Computed values

HSE06 predicts that a thin film exposing the (001) face of BaMgS2 (≈9-Å-thick layer with the outermost Ba substituted by Ca, indices in the ordered crystal's lattice basis) has a theoretical smallest direct gap of 3.205 eV.
r2SCAN predicts that a Fe-for-Au substitution (Fe_Au) (4-fold site) in Ni3Au3Te8 in R-3m (sublattice concentration 1/6) (remark: doubtful) has a substitution energy of 0.26 eV.